one H2 molecule on free-standing monolayer 1H-WSe2 with one Se vacancy in the upper face, dissociated and chemisorbed by HSE06-D3(BJ) on r2SCAN+rVV10 geometries (remark: one such state, which may not be the lowest) => calculated band gap at Γ for a periodic sheet of 80 atoms 1.54 eV
single Co_Ir defect on a site 0.7 Å under the stepped (211) surface of Ir by rev-vdW-DF2 (remark: this method missed its lab check on pure metals) => substitution energy E_sub (Co from FM bulk Co, Ir to bulk Ir) 0.09 eV, segregation energy relative to the equivalent site 4.6 Å below the surface (negative if this site is favored) -0.13 eV
MeCHO adsorbed on β-Si3N4(0001) with 6.0 NH2 and 6.0 NH per nm², coverage 0.67 per nm², reacted: C2H6NO (with NH2 from the surface, on Si) by rev-vdW-DF2//r2SCAN+rVV10 (remark: not checked against measurements; other products may be lower) => adsorption energy of the reacted state relative to the gas-phase molecule (negative if exothermic) -1.03 eV
extra H atom at an interstitial site near the amorphous Al2O3/amorphous In3GaZn2O8 interface, 0.2 Å from interface 2 in a-Al2O3, bonded to 1 O for q = +1 and to 1 Ga for q = -1 by HSE06 hybrid DFT (remark: one site in one model; one charge is only metastable; the H stays a proton, with its electrons on the stack's own atoms; this method missed its lab check; includes rebonding) => Franck–Condon (vertical) transition level from charge 0 to +1, above E_v of a-In3GaZn2O8 1.27 eV, relaxation energy after the vertical transition from charge 0 to +1 3.55 eV, mass-weighted displacement ΔQ between charge states +1 and 0 13.3 amu^½ Å
the reaction MoCp(CO)2(NO)* → MoCp(CO)(NO)* + CO* on Mo(110) precovered with 11.4 O per nm², 1.75 nm² cell by optB88-vdW//rev-vdW-DF2 (remark: the same calculation in rev-vdW-DF2 missed its lab check on clean surfaces' barriers; the layer has a lower arrangement that the search missed; the barrier may be too high, as the path starts above the reactants' lowest state; the layer rearranges into a higher form than its reference, and a lower one may exist) => transition-state energy referenced to the vapor-phase reactant -1.79 eV
AgPt5Si [P4/mmm], cell and coordinates from the r²SCAN meta-GGA by r2SCAN meta-GGA => resistivity–mean free path product for transport along a, constant-λ approximation 8.49 ×10⁻¹⁶ Ω m², c-axis ρ₀λ figure of merit in the constant-mean-free-path approximation 8.07 ×10⁻¹⁶ Ω m², resistivity scaling figure of merit ρλ (constant-λ approximation, from orientation-averaged σ) 8.34 ×10⁻¹⁶ Ω m²
AsGa, Ga-site Pt (Pt(Ga)), μ_tot(q = +1) = 2 μB, μ_tot(q = 0) = 3 μB by HISS (remark: the spin is unsure; such values missed their lab check) => emission FWHM at 0 K for electron capture in charge state +1 0.11 eV
(2×2)-O_hcp/Ru(0001) at θ_O = 0.25, surface Ru atom (bonded to 9 Ru, and to Cl of the adsorbate; 1.2 Å below the adsorbate-free surface's top heavy atom; one of 4 alike) beside reacted SnCl4 (split into Cl3Sn (on O and Ru) and Cl (on Ru)), adsorbed at an areal density of 0.99/nm² by r2SCAN ΔSCF on r2SCAN+rVV10 geometries (remark: its lab check passed, but had no case like this; other products may be lower) => Ru 3d5/2 BE (vs. E_F, one-point calibration to experiment) 279.67 eV, ΔE_B(Ru 3d5/2) relative to the substrate line -0.32 eV, initial-state contribution to the substrate-referenced ruthenium 3d5/2 binding-energy shift -0.29 eV, final-state relaxation term in BE(Ru 3d5/2) − BE(substrate Ru 3d5/2) -0.03 eV
non-crystalline HfO2, reaction Hf-O + HCl → Hf-Cl + H-O of one molecule with one Hf-O bond, attack at the Hf of one HfO6 unit, on a typical 2.12 Å bond whose leaving O is shared by 4 Hf at 89°, 102° and 137° to it by r2SCAN+rVV10 (remark: a learned potential made the glass) => calculated zone-center band gap of the bare supercell before adding the molecule 4.43 eV
CuAl2 [I4/mcm], In on Cu's site by LAK + defect scattering theory (remark: not checked against measurements) => orientationally averaged specific residual resistivity (dilute limit) 1.38 μΩ cm per at.%
wurtzite AlN with Zn on 8.33% of the cation sites and Ti on 8.33% of the cation sites, (0001) film at +3% biaxial strain, one quasi-random Al40Zn4Ti4N48 cell, single domain by r2SCAN+rVV10 (remark: this method missed its lab check) => effective piezoelectric coefficient d33,f of a clamped film along the film normal 10.46 pm/V
gas-phase dissociative electron attachment e⁻ + MnMe(CO) → MnMe⁻ + CO by PBE0-D3(BJ)//ωB97X-D3(BJ) (remark: not checked against measurements; a structure keeps a stray imaginary mode) => thermodynamic threshold (T = 0 K) 0.18 eV
gas-phase reaction Ru(EtCp)Et(CO)2 + SiH4 → Ru(EtCp)H(CO)2 + SiH3Et by PBE0-D3(BJ) (remark: not checked against measurements) => reaction enthalpy at 298 K -66.3 kJ mol⁻¹, entropy of reaction, ΔS_rxn (T = 298 K, P = 1 bar) 37 J/(mol K)
non-crystalline SiO2 with 1 mol of OH per 6 mol of Si (simulation cell Si36O75H6), reaction Si-OH + H2O → Si-OH + H2O of one molecule with one Si-OH bond, attack at Si with 4 O nearest neighbors, breaking a typical 1.62 Å bond to O, which has 1 H and 1 Si as neighbors and a bond angle of 118° by rev-vdW-DF2 on r2SCAN+rVV10 geometries (remark: barely checked against measurements; the glass is a bond-switching model; probably about 0.2 eV too low, to judge by coupled cluster on molecules; the highest of 2 saddles) => TS energy (relative to the isolated molecule and bare glass) 0.96 eV, activation barrier ΔE‡ referenced to the molecule's most stable precursor state at the bond 1.40 eV
intermediate of the gas-phase ligand exchange Pt(MeCp)(CH3)3 + Al(CH3)2Cl → Pt(MeCp)(CH3)2Cl + Al(CH3)3, singlet, both breaking and forming bonds present by PBE0-D3(BJ)//ωB97X-D3(BJ) (remark: not checked against measurements) => H − H(separated reactants) at 298 K 30.2 kJ mol⁻¹
Hf2Ni2Sn [P4/mbm] by DFT (PBEsol) (remark: not checked against measurements; the lattice has imaginary phonons at 295 K in one or more functionals) => ballistic conductance per unit area across the (001) plane 0.708 ×10¹⁵ S/m², ballistic conductance per unit area across the (100) plane 0.282 ×10¹⁵ S/m², ballistic conductance per unit area across the (110) plane 0.271 ×10¹⁵ S/m², ballistic conductance per unit area across the (101) plane 0.653 ×10¹⁵ S/m², ballistic conductance per unit area across the (111) plane 0.612 ×10¹⁵ S/m², direction-averaged specific Sharvin conductance 0.452 ×10¹⁵ S/m²
Cu4Si6Zr3 [I4/mmm], cell and coordinates from the r²SCAN meta-GGA by HSE06 + Boltzmann transport with a constant mean free path (remark: the same calculation in r2SCAN missed its lab check; so anisotropic that a polycrystal's value can lie far from the mean) => apparent carrier density 1/(e·abs(⟨R_H⟩)) at 295 K 1.23 ×10²² cm⁻³, μ_H/λ at 295 K (mean free path λ in nm) 2.07 cm²/Vs
gaseous Si(OMe)3(OPh)⁺, doublet, cation of: trimethoxy(phenoxy)silane by ωB97X-D3(BJ) => Hirshfeld spin population on the phenoxo ligand 0.98
Si2Ti [Fddd], N interstitial (N(i)), N absorbed from N2 gas into its preferred site, coordinated to 2 Si and 1 Ti by RPBE on rescaled r2SCAN geometries (remark: not checked against measurements) => solution energy E_sol excluding zero-point energy 1.04 eV, ΔE_sol (with r2SCAN ZPE correction) 1.07 eV
polar o-ZrO2 with 6.25% of the cations replaced by Ni and 3.12% of the O sites left vacant as compensation, fully relaxed, one Zr30Ni2O62 special quasirandom structure (SQS), single-domain, x_1 along the long axis and x_3 along P, with P referenced to fluorite by r2SCAN+rVV10 (remark: not checked against measurements) => C11 321 GPa, C22 371 GPa, C33 374 GPa, C23 132 GPa, C13 101 GPa, C12 136 GPa
Si0.5Ge0.5(100)-(2×1), each dimer atom carrying one H, after 1.6 HCl per nm² have adsorbed, removal of one surface atom as SiH2(g), lateral cell area of 1.23 nm² by RPBE//r2SCAN+rVV10 (remark: not checked against measurements; a rebuilt layer, which a real surface needn't reach; an upper bound; one random arrangement of the alloy) => minimum removal energy over the sites sampled, any ligands coming from the surface 3.38 eV
amorphous phase of In-Ga-Zn-O with 2:1:3 cation stoichiometry, O atom (bonded to 2 In and 1 Zn; 3.51 Å from the defect) at interstitial H (charge +1; as a hydroxyl; nearest metals In at 2.3 Å, Zn at 2.5 Å, In at 2.6 Å, Zn at 3.0 Å and In at 3.1 Å) by HSE06 on r2SCAN geometries (remark: such values missed their lab check; a learned potential made the glass) => C_Q(¹⁷O) 5.12 MHz
amorphous SiO2 with 4.1 OH/nm², band of the rock of CH3 bonded to Si (mixed with the antisymmetric Si-C stretch of CH3 bonded to Si; the 3rd highest in wavenumber of 3 such; one mode per cell) at the reacting site before the step O-H* + O-SiMe2(NMe2)* → (O)2SiMe2* + HNMe2 (earlier: SiMe2(NMe2)2 binds at O-H and loses NMe2 as HNMe2), lateral cell size 1.5 nm² by r2SCAN+rVV10 (remark: one small patch, and a learned potential made the glass) => relative contribution of the named vibration to the band 65 %
amorphous In-Ga-O (In:Ga = 1:2) containing one interstitial N2 molecule, mean for sites next to voids, Fermi energy at the conduction band edge, with respect to gaseous N2 by DD-PBE0 (remark: a learned potential made the glass; not checked against measurements; without dispersion) => formation energy at charge 0 1.85 eV
GaN, Al-vacancy pair (Al(Ga)–V(Ga)), charge 0, spin 3/2, about Cs symmetry, nucleus: Ga with 4 N at 1.92 to 1.96 Å, 1.92 Å from the atom with the most spin, mean of 2 alike, the lower in isotropic coupling's size of 2 such by HSE06 hybrid DFT => ⁶⁹Ga nuclear quadrupole coupling eQV_zz/h 8.22 MHz, η_Q 0.71, spin density integrated over the atom's Voronoi cell -0.005 electrons, local s-channel spin population (PAW-sphere projection) -0.005 electrons, local p-channel spin population (PAW-sphere projection) -0.009 electrons, N_d↑ − N_d↓ in the atom's PAW sphere 0.008 electrons
HfO4Zr [Pc], Zr vacancy (V(Zr)), net spin moment: 0 μB for charge -2, 1 μB for charge -3, metastable defect configuration for charge -2 by HSE06 hybrid DFT (remark: a lower electronic state was found; one charge is never the lowest (negative U); the host also self-traps holes; from an extrapolated curve; such barriers missed their lab check, and real ones can be far lower) => Marcus-theory energy barrier to hole capture, initial charge -3 0.20 eV
acid hydrolysis of the Si–N bond in the silicon nitride cluster model Si(OH)3-NH2 by H3O⁺ in aqueous solution, 6 extra explicit H2O, [etchant] = 1 M, associative alternative to the lowest pathway found by LC-ωPBE-D3(BJ)/SMD//B3LYP-D4 (remark: this method missed its lab check; ωB97M-V's Si-N barriers are far below those from measured etch rates) => overall free-energy barrier ΔG‡ (25 °C, largest climb from the reactants or any earlier minimum) 35.9 kJ mol⁻¹
Si–N bond cleavage by aqueous H2PO4⁻ in the silicon nitride cluster model Si(OH)3-NH2, 3 added explicit waters, c(etchant) = 1 mol/L, along the associative path by B3LYP-D4/C-PCM (remark: this method missed its lab check; ωB97M-V's Si-N barriers are far below those from measured etch rates) => Gibbs free energy at 25 °C of the upper point relative to the lower point (points taken from the ωB97M-V barrier) 22.2 kJ mol⁻¹
4H-CSi [P6_3mc], Ag interstitial (Ag(i)), net spin moment: 1 μB for charge 0, 0 μB for charge -1, metastable defect configuration for charge 0 by r2SCAN + one-dimensional multiphonon theory with HSE06 coupling (remark: one charge is never the lowest (negative U); such values missed their lab check badly, and real capture can be far faster) => electron capture cross section by direct multiphonon emission at 300 K for the defect in charge state 0 7.4e-16 cm²
rock salt Al0.75Sc0.25N with Si on 12.5% of the cation sites and compensating vacancies on 4.17% of the cation sites, stress-free, one quasi-random Al28Sc12Si6N48 cell by DFT-LDA (remark: not checked against measurements) => a-axis lattice parameter 4.124 angstrom
process NH3 + Si(OH)(SiH3)3 → Si(OH)(NH2)(SiH3)2 + SiH4 in the aqueous phase, pure water as a continuum only, non-dissociated solutes at 1 mol/L by r2SCAN-D4/SMD//B3LYP-D4 (remark: checked against only a few measurements) => ΔG at 25 °C -50.0 kJ mol⁻¹
dissociative electron ionisation of an isolated BaI molecule into Ba⁺, neutral I and 2 outgoing electrons by PBE0-D3(BJ)//ωB97X-D3(BJ) (remark: not checked against measurements; the neutral has a lower form) => thermodynamic threshold (T = 0 K) 8.53 eV